Calculated properties

According to DFT-HSE06, a (110) thin film of titanium vanadium oxide (TiVO4) (about 14 Å thick ({112} on the underlying tetragonal axes), with S for the outermost O) has a magnetic moment of 0.2 μB per atom.